Simulation summary

According to HSEsol, ZnRbI₃ (C2/m, No. 12) has a calculated smallest direct gap of 4.091 eV.
According to MS0, the (110) face of Ag₄Au (I4/mmm, No. 139) (film thickness 8.1 Å) (remark: doubtful: it includes the strain energy of another functional's geometry) has a surface energy of 1.03 J/m2.
At the PET-OMAD-S (machine-learned potential) level, ordered Sn₀.₄Si₀.₂Ge₀.₄ (C2/m, No. 12) shows a volume of 21.6 Å³/atom.
According to revTPSS, Bi substituting for Pb (BiPb) (site 1 of 2) in Pb₂TlKBr₆ (R3, No. 146) (on 1 of 6 sublattice sites) has a net spin moment of the cell of 0.984 μB and a largest spin moment on one atom of 0.405 μB.
According to AM05, the (110) face of AlLa₂Si (P2₁/m, No. 11) (film thickness 10.0 Å) has a work function of 2.14 eV.
At the HSE06 level, Sc4OsCl4 (C2/c) shows a calculated smallest direct gap of 1.494 eV.
At the PBEsol+DMFT level, a slab cut parallel to the (010) plane of Pb₂FeLiO₆ (~8 Å thick, indexed on the ordered crystal's axes) (remark: not the ground state) shows a largest lasting moment of a d shell in the paramagnet of 3.860 μB and a largest instantaneous moment of a d shell of 3.986 μB.
At the r2SCAN level, Mg substituting for Bi (MgBi) (site 2 of 2) in BiPd₃ (Pmma, No. 51) (on 1 of 8 sublattice sites) shows a lattice constant a of 9.449 Å, a lattice constant b of 5.800 Å, a lattice constant c of 4.963 Å, a mean distance from the doped site to its 12 nearest neighbours of 2.833 Å and a change in volume per atom of -1.537 %.
According to MACE-MPA-0 (machine-learned potential), the (100) surface of Y3Pd (Pnma) (3.5 Å film) has a surface energy of 1.12 J/m2.
According to r2SCAN, the (101) face of Au₄Nb (I4/mmm, No. 139) (film thickness 11.4 Å) has a density of states within about 0.2 eV of the Fermi level of 0.517 states/eV per atom.
At the LDA level, Ir₂RbCs₃Cl₂Br₁₀ (Pmm2, No. 25) shows a density of states within about 0.4 eV of the Fermi level of 0.878 states/eV per atom.
According to HSE12s, the (100) face of BiCaLi (Pnma, No. 62) (film thickness 3.8 Å) has a calculated band gap of 1.31 eV.